formula  space group  case  method  remark  result
InGaZnO4 (amorphous, low density, 5.24 g/cm³)  -  Zn atom (neighbours O at 1.85, 1.85 and 2.06 Å; nearest metal Zn at 3.15 Å; 3.97 Å from the defect) at interstitial H (charge +1; as a hydroxyl; nearest metals Zn at 2.7 Å, Zn at 2.7 Å, Zn at 2.7 Å, Zn at 3.5 Å and In at 3.8 Å)  LAK on r2SCAN geometries  such values missed their lab check; a learned potential made the glass  ⁶⁷Zn quadrupole coupling C_Q (eQV_zz/h) 49.1 MHz; η (EFG) 0.76
gas-phase reaction e + ClF4 → ClF3 + F⁺ + 2e  -  -  B2GP-PLYP-D3(BJ)//ωB97X-D3(BJ)  not checked against measurements  thermochemical reaction threshold ΔE(0 K) 17.83 eV
SiH3CH3(ads) → SiH2CH3(ads) + H(ads) on NiSi(111) with mixed Ni/Si termination  -  -  harmonic transition-state theory on RPBE//rev-vdW-DF2  the reactant is unbound in this method, so this means little  log10 of the forward rate coefficient in s⁻¹ at 200 °C 8.3; log10 of the forward rate coefficient in s⁻¹ at 300 °C 8.9; log10 of the forward rate coefficient in s⁻¹ at 400 °C 9.3
amorphous phase of In-Ga-Zn-O with 1:3:2 cation stoichiometry  -  O atom (bonded to 1 In and 2 Ga; 3.36 Å from the defect) at an O vacancy holding two H (charge +2; as one H on metal and a hydroxyl; the missing O was bonded to 2 In, 1 Ga and 1 Zn; nearest metals Ga at 1.7 Å, In at 2.2 Å, Zn at 2.6 Å, In at 2.7 Å and Ga at 3.7 Å)  LAK on r2SCAN geometries  such values missed their lab check; a learned potential made the glass  ¹⁷O C_Q 4.72 MHz
atomic N adsorbed on Ru/Si-terminated CsCl-type RuSi(110)  -  -  RPBE//rev-vdW-DF2  the same calculation in rev-vdW-DF2 missed its lab check  formation energy referenced to gas-phase NH3 and H2 1.24 eV
diamond (C)  -  substitutional Co impurity (Co_{C}), charge +1, no free-carrier scattering, 1e20 defects/cm³  HSE06 (partly with r2SCAN force constants) + T-matrix and Boltzmann transport  the same calculation in r2SCAN missed its lab check on dopants that give free carriers; from a small supercell, whose images affect the defect strongly  average defect scattering rate of 4 THz phonons from mass contrast alone 0.78 ns⁻¹; average defect scattering rate of 6 THz phonons from mass contrast alone 5.9 ns⁻¹; average defect scattering rate of 8 THz phonons from mass contrast alone 38 ns⁻¹; average defect scattering rate of 12 THz phonons from mass contrast alone 370 ns⁻¹; average defect scattering rate of 16 THz phonons from mass contrast alone 91 ns⁻¹; average defect scattering rate of 24 THz phonons from mass contrast alone 74 ns⁻¹
amorphous SiO2 with a surface Si-CH3 density of 4.1 nm⁻²  -  surface O atom (bonded to 2 Si, and to Al of the adsorbate; 1.5 Å below the adsorbate-free surface's top heavy atom) beside intact adsorbed AlCl3, coverage 0.69 per nm²  r2SCAN on r2SCAN+rVV10 geometries  one small patch, and a learned potential made the glass  net Bader charge of the oxygen atom in the ground state -1.66 e; atoms-in-molecules (AIM) charge on O with the core vacancy present and its charge counted -0.96 e
the reaction Rh(hfac)(CO)2* + O* → Rh(hfac)(CO)* + CO2* on Rh(111)  -  hfac: hexafluoroacetylacetonate  harmonic transition-state theory on optB88-vdW//rev-vdW-DF2  the same calculation in rev-vdW-DF2 missed its lab check on barriers; the saddle is only one stage's, and another may be higher; DFT didn't follow the whole path  log10 of the forward rate constant in s⁻¹ at 200 °C, per site at unit coverages -1.5; log10 of the forward rate constant in s⁻¹ at 300 °C, per site at unit coverages 1.0; log10 of the forward rate constant in s⁻¹ at 400 °C, per site at unit coverages 2.8; log10 of the reverse rate coefficient in s⁻¹ per surface site at 300 °C, for unit coverages of the reacting species 7.0
H2S adsorbed on bare Ir(111)  -  coverage 0.98 per nm², reacted: split into S (on Ir) and 2 × H (on Ir), 2 S-H bonds opened  rev-vdW-DF2  the same calculation in r2SCAN+rVV10 missed its lab check; other products may be lower  adsorption energy of the reacted state relative to the gas-phase molecule (negative if exothermic) -2.81 eV
bare Ru(0001)  -  reaction [C2H2N3]H* + Ru(EtCp)2 → [C2H2N3]Ru(EtCp)* + EtCpH (Ru(EtCp)2 = bis(ethylcyclopentadienyl)ruthenium) at a full inhibitor layer of 1,2,4-triazole (bound by triazole → C2H3N3*; 3.8 per nm²), less one molecule per cell,, 1.57 nm² cell, gas at 10 Pa  transition-state theory on rev-vdW-DF2//r2SCAN+rVV10  not checked against measurements; an unconfirmed saddle; with estimated vibrations  log10 of the forward rate constant from the adsorbed state (s⁻¹) at 250 °C -8.2
Ta3B4  Immm, No. 71  r2SCAN structure, axes a < b < c  PBEsol  -  ballistic conductance per unit area across the (001) plane 0.623 ×10¹⁵ S/m²; ballistic conductance per unit area across the (100) plane 0.814 ×10¹⁵ S/m²; ballistic conductance per unit area across the (010) plane 0.728 ×10¹⁵ S/m²; ballistic conductance per unit area across the (110) plane 0.732 ×10¹⁵ S/m²; ballistic conductance per unit area across the (101) plane 0.807 ×10¹⁵ S/m²; ballistic conductance per unit area across the (011) plane 0.723 ×10¹⁵ S/m²
adsorbed CO on Mo(110) with preadsorbed O at 11.4 atoms/nm²  -  1.75 nm² cell  rev-vdW-DF2  the layer rearranges into a higher form than its reference, and a lower one may exist; the layer has a lower arrangement that the search missed  Bader charge on the adsorbate (net) -1.20 e; adsorption-induced work function change 0.17 eV; largest harmonic frequency of the adsorbed species 1186 cm^-1